Formula & Space group & Method & Remark & Magnetic moment per atom [μB per atom] \\
\hline
tin ditelluride & P-3m1 & vdW-DF3-opt2 & - & 0.00 \\
ScRhSi2 & Pnma & r²SCAN+rVV10 & - & 0.00 \\
Au$_{15}$Ag$_{20}$V & Pmm2 & DFT-r2SCAN & - & 0.10 \\
SmNi2P2 & I4/mmm & DFT-r2SCAN & 4f moments left out & 0.00 \\